Calculated properties

wurtzite AlN:Si with 6.25% cation-site substitution and 2.08% of cation sites vacant for charge compensation, (0001) film, 0% epitaxial strain, one Al44Si3N48 SQS supercell by DFT-PBEsol (remark: not checked against measurements) -> unit-cell parameter a 3.104 Å, c lattice parameter 4.976 Å
h-BN-like Al0.75Sc0.25N with 8.33% Ga substitution on the cation sublattice, layers constrained to be planar, on a wurtzite-phase (0001) template at -3% epitaxial strain, single quasirandom Al32Sc12Ga4N48 supercell by DFT-r2SCAN (remark: not checked against measurements) -> unit-cell parameter a 3.130 Å, c lattice parameter 4.782 Å